Simulation summary

HSE06 ΔSCF on r²SCAN+rVV10 geometries gives an N atom (in a molecule with no bond to the surface; bonded to 3 C; accepting an H bond from O) of intact adsorbed NMe3 on hydroxylated α-cristobalite SiO$_{2}$(101) (single silanols, 4.9 OH/nm²) (adsorbate coverage of 0.61 per nm²) (remark: its lab check passed, but had no case like this) a core-level N 1s binding energy (from the vacuum level of the adsorbate-free surface, calibrated to one measured line) of 405.64 eV.
r²SCAN ΔSCF on r²SCAN+rVV10 geometries gives a surface N atom (bonded to 2 H and Si, and to Zr of the adsorbate; donating 2 H bonds to N; 0.8 Å below the adsorbate-free surface's top heavy atom) beside intact adsorbed ZrCp(NMe2)3 on amorphous Si3N4 with 4.3 NH2 and 4.3 NH per nm² (coverage 0.86 per nm²) (remark: its lab check passed, but had no case like this; one small patch, and a learned potential made the glass; the surface is metastable, as it has a lower form; partly dissociated, with a bond stretched by over 18%; a bond of the surface opens) a core-level N 1s binding energy (from the vacuum level of the adsorbate-free surface, calibrated to one measured line) of 402.68 eV, a core-level N 1s binding-energy shift (relative to the substrate's own line) of 1.66 eV, an initial-state part of the N 1s shift (relative to the substrate's own line) of 1.35 eV and a final-state (screening) part of the N 1s shift (relative to the substrate's own line) of 0.31 eV.
PBEsol ΔSCF on r²SCAN+rVV10 geometries gives an N atom (bonded to 2 C and Mo, and to Ru of the surface; one of 2 alike) of intact adsorbed Mo(NMe2)4 on O(2×2)/Ru(0001) surface with hcp-site O at 1/4 ML coverage (adsorbate coverage of 0.99 per nm²) (remark: its lab check passed, but had no case like this; partly dissociated, with a bond stretched by over 18%) a core-level N 1s binding energy (from the Fermi level, calibrated to one measured line) of 398.06 eV.
RPBE ΔSCF on r²SCAN+rVV10 geometries gives an N atom (in C8H21N2Si; bonded to 2 C and Si, and to Si of the surface; one of 2 alike) of reacted SiH2(NEt2)2 (split into C8H21N2Si (on Co and Si) and H (on Co)) on adsorbate-free CoSi$_{2}$(111) cut to expose an intact Si-Co-Si sandwich layer (adsorbate coverage of 0.91 per nm²) (remark: its lab check passed, but had no case like this; other products may be lower) a core-level N 1s binding energy (from the Fermi level, calibrated to one measured line) of 399.37 eV.
PBEsol ΔSCF on r²SCAN+rVV10 geometries gives an N atom (bonded to 2 C and Si) of intact adsorbed SiMe2(NMe2)2 on amorphous HfO2 with 6.7 OH per nm² (coverage 0.84 per nm²) (remark: its lab check passed, but had no case like this; one small patch, and a learned potential made the glass) a core-level N 1s binding energy (from the vacuum level of the adsorbate-free surface, calibrated to one measured line) of 403.34 eV.
r²SCAN ΔSCF on r²SCAN+rVV10 geometries predicts that a surface N atom (bonded to 5 Ti, and to B of the adsorbate; 0.2 Å above the adsorbate-free surface's top heavy atom) beside intact adsorbed BCl3 on bare TiN(100) surface (adsorbate coverage of 0.86 per nm²) (remark: its lab check passed, but had no case like this) has a core-level N 1s binding energy (from the Fermi level, calibrated to one measured line) of 397.52 eV, a core-level N 1s binding-energy shift (relative to the substrate's own line) of 0.30 eV, an initial-state part of the N 1s shift (relative to the substrate's own line) of -0.10 eV and a final-state (screening) part of the N 1s shift (relative to the substrate's own line) of 0.40 eV.
PBEsol ΔSCF on r²SCAN+rVV10 geometries predicts that a surface N atom (bonded to 2 H and Si; level with the surface's top heavy atom; one of 4 alike) of NH$_{2}$/H-terminated Si(100)-(2×1) (one of each per dimer, all NH$_{2}$ on the same side of the dimer row) has a core-level N 1s binding energy (from the vacuum level, calibrated to one measured line) of 402.49 eV.
HSE06 ΔSCF on r²SCAN+rVV10 geometries gives a surface N atom (bonded to 3 Al, and to Si of the adsorbate; 0.2 Å above the adsorbate-free surface's top heavy atom) beside reacted SiHMe3 (split into C2H7Si (on Al and N) and CH3 (on Al)) on bare AlN(10-10) surface (adsorbate coverage of 1.08 per nm²) (remark: its lab check passed, but had no case like this; other products may be lower) a core-level N 1s binding energy (from the vacuum level of the adsorbate-free surface, calibrated to one measured line) of 402.12 eV and a core-level N 1s binding-energy shift (relative to the substrate's own line) of 1.00 eV.
PBEsol ΔSCF on r²SCAN+rVV10 geometries gives an N atom (in NH2; bonded to 2 H, and to 2 Mo of the surface; one of 2 alike) of the adsorbed product of the step N2H4 → NH2* + NH2* (N2H4 dissociates at its N-N bond) on bare (110)-oriented molybdenum surface (adsorbate coverage of 0.89 per nm²) (remark: the product may have lower forms) a core-level N 1s binding energy (from the Fermi level, calibrated to one measured line) of 398.16 eV.